Computed values

r²SCAN with HSE06's shift predicts that glassy Se47Ge33Te20 (remark: a learned potential made the glass; this method failed a lab check: Tauc gap, between like materials) has a theoretical optical band gap E_g from the Tauc plot of 1.15 eV.

DFT-r2SCAN gives glassy SiO2-K2O-GeO2 (molar ratio 74.3:14.3:11.4) (remark: a learned potential made the glass) a DC dielectric constant of 5.60.

DFT-r2SCAN predicts that glassy HfO2-Ta2O5-La2O3 (molar ratio 85.7:11.4:2.9) (remark: a learned potential made the glass) has a DC dielectric constant of 18.7.

r²SCAN with HSE06's shift predicts that glassy Te55Se28Si17 (remark: a learned potential made the glass) has a refractive index at 1550 nm of 3.581.

r²SCAN+rVV10 gives glassy Ge49Te31S13Sb7 (remark: a learned potential made the glass) a mass density ρ_m of 5.148 g/cm3, a Young's modulus of elasticity of 34.8 GPa, a mean coordination of 3.10, an average distance between bonded atoms of 2.597 Å and a formation energy per atom of 0.0172 eV per atom.

DFT-r2SCAN gives glassy ZnO-GeO2-WO3-SnO2 (molar ratio 59:21:14:6) (remark: a learned potential made the glass) a DC dielectric constant of 12.1.

DFT-r2SCAN gives glassy SiO2-B2O3-CaO (molar ratio 80.9:12.4:6.7) (remark: a learned potential made the glass) a DC dielectric constant of 4.16.

DFT-r2SCAN predicts that glassy Te36S27Sb20Ge17 (remark: a learned potential made the glass) has a DC dielectric constant of 24.1.

r²SCAN+D3 predicts that amorphous Ge33Si15Ga12S40 (remark: a learned potential made the glass) has a theoretical band gap E_g excluding band-tail states of 1.60 eV.

r²SCAN with HSE06's shift predicts that glassy Ta2O5-Bi2O3-La2O3 (molar ratio 51:36:13) (remark: a learned potential made the glass) has a theoretical optical band gap E_g from the Tauc plot of 4.24 eV and a refractive index at 633 nm of 2.192.

DFT-r2SCAN gives glassy Si0.6B0.4O0.94N0.57 (remark: a learned potential made the glass) a DC dielectric constant of 4.84.

DFT-r2SCAN gives amorphous Si51K28P16Li5 oxide (remark: a learned potential made the glass) a DC dielectric constant of 5.54.